Task: estimate the r2SCAN meta-GGA result for Y$_3$AlO$_6$ (space group Cmc2$_1$) (remark: without LO-TO splitting).
Answer: top zone-centre optical mode 757 cm^-1

Q: What does r2SCAN+rVV10 give for BaP$_4$Te$_2$ (space group Pnma)?
A: The averaged Ba self-IFC is 48 N/m, the averaged P self-IFC is 198 N/m and the averaged Te self-IFC is 78 N/m.

Task: estimate the HSE06 hybrid DFT result for KHC$_3$O$_2$ (space group P2$_1$/c).
Answer: high-frequency dielectric constant 2.73, refractive index (RI) 1.65, birefringence 0.265, reflectance R (hν < E$_g$) 0.060 and electronic dipole polarizability 7.80 Å³ per formula unit

Q: What does HSE06 with spin–orbit coupling give for Tl$_2$CdGeTe$_4$ (space group I$\bar{4}$2m)?
A: The intrinsic Seebeck coefficient at 300 K with DOS scattering is 49 μV/K, the intrinsic Seebeck coefficient at 600 K with DOS scattering is 125 μV/K and the intrinsic Seebeck coefficient at 900 K with DOS scattering is 101 μV/K.

Q: What does r2SCAN meta-GGA give for Sr$_2$PdH$_4$ (space group Pnma)?
A: The rms displacement u$_{rms}$ of Sr along [100] at T = 298 K is 0.101 Å, the u$_{rms}$(Sr) along b at 298 K is 0.104 Å, the 298 K rms displacement ⟨u_c²⟩^(1/2) of strontium atoms is 0.102 Å, the rms displacement u$_{rms}$ of Pd along [100] at T = 298 K is 0.099 Å, the u$_{rms}$(Pd) along b at 298 K is 0.100 Å and the 298 K rms displacement ⟨u_c²⟩^(1/2) of palladium atoms is 0.100 Å.

Task: estimate the r2SCAN with spin–orbit coupling result for holes in Sr2Bi2O5 (space group P21/m).
Answer: Seebeck coefficient (1e+18 cm⁻³ doping, 900 K) 762 μV/K, Seebeck coefficient (1e+19 cm⁻³ doping, 900 K) 564 μV/K, Seebeck coefficient (1e+20 cm⁻³ doping, 900 K) 366 μV/K and Seebeck coefficient (1e+21 cm⁻³ doping, 900 K) 172 μV/K

Task: estimate the r2SCAN with spin–orbit coupling result for KNdTe$_2$ (space group R$\bar{3}$m).
Answer: Seebeck coefficient at zero doping and T = 600 K -34 μV/K and Seebeck coefficient at zero doping and T = 900 K -118 μV/K

Task: estimate the r2SCAN+rVV10 result for Rb$_3$K$_2$AuBi$_2$ (space group R$\bar{3}$m).
Answer: phonon cut-off frequency ν$_{max}$ 151 cm^-1, highest Γ-point LO phonon wavenumber 151 cm^-1, average phonon frequency 71 cm^-1, Debye temperature from the mean lattice vibrational frequency 136 K, largest gap in the phonon spectrum 14 cm^-1 and vibrational energy at 0 K 13.2 meV per atom

Task: estimate the r2SCAN+rVV10 result for C$_2$HK$_5$N$_4$ (space group P4/ncc).
Answer: 298 K rms displacement ⟨u_c²⟩^(1/2) of hydrogen atoms 0.178 Å and root-mean-square displacement of hydrogen perpendicular to the c axis at 298 K 0.196 Å

Task: estimate the r2SCAN meta-GGA result for chalcopyrite MgSnAs$_2$.
Answer: r2SCAN+rVV10 band gap at 300 K 0.86 eV

Task: estimate the r2SCAN meta-GGA result for Ba$_4$GeSiS$_8$ (space group Pmc2$_1$).
Answer: refractive index for polarisation parallel to the a-axis 2.237, refractive index for light polarized along the b axis 2.152 and refractive index n$_c$ (E ∥ c) 2.222

Q: What does r2SCAN with spin–orbit coupling give for holes in BaAg$_2$TiF$_8$ (space group P2/m) (remark: The holes are so heavy that they may hop rather than move in bands, which the calculation assumes)?
A: The Seebeck coefficient (1e+18 cm⁻³ doping, 900 K) is 798 μV/K, the Seebeck coefficient (1e+19 cm⁻³ doping, 900 K) is 600 μV/K, the Seebeck coefficient (1e+20 cm⁻³ doping, 900 K) is 401 μV/K and the Seebeck coefficient (1e+21 cm⁻³ doping, 900 K) is 196 μV/K.